DFT results

When Zn on In's site next to interstitial F in bixbyite In2O3 [Ia-3] (charge -1, spin 1/2, on the In site with 6 O at a mean 2.18 Å, about C1 symmetry, nucleus: In with 6 O at 2.15 to 2.24 Å, 4.51 Å from the atom with the most spin) is calculated with r²SCAN on HSE06 geometries, the ¹¹⁵In nuclear quadrupole coupling constant is -107 MHz and the spin density integrated over the atom's Voronoi cell is 0.001 electrons.